We ran r²SCAN+rVV10 with HSE06 band edges on a cubic RuAl (100) contact to orthorhombic NaMgF3 (001) (remark: this method failed a lab check: a barrier's change between two metals on one substrate) and found that its electron barrier is 3.06 eV and its hole barrier is 6.55 eV.